Simulation summary

Calculations on a defect pair of a silicon-for-gallium substitution and a missing gallium atom in GaP (defect charge -2, Cs point symmetry) with RPBE at r²SCAN's lattice yield an average Si–P bond length (4 bonds of the defect Si, 64-site supercell, single k-point) of 2.283 Å.